We ran rev-vdW-DF2 on the reaction Ru(CH2CHCHCH2)(PhEt)* → Ru(PhEt)* + CH2CHCHCH2* on Ru(0001) precovered with 5.0 O per nm² (1.59 nm² cell, PhEt: ethylbenzene) (remark: the barrier may be far too high, as the path may not begin at the reactant's lowest pose; DFT didn't follow the whole path) and found that its Ru-C bond length in the transition state (breaking bond) is 3.28 angstrom, its magnitude of the imaginary frequency at the transition state in the rigid-slab approximation is 37 cm-1, its total net Bader charge of the adsorbed species in the TS geometry is -0.12 e and its zero-point vibrational energy correction to the forward reaction barrier is -0.02 eV.